First-principles data

compound & method & energy from the start [eV] \\
\hline
Si: silicon with 1 As and 2 Ga added, and 1 Si removed, structure dbc25b & PBEsol & -0.45 \\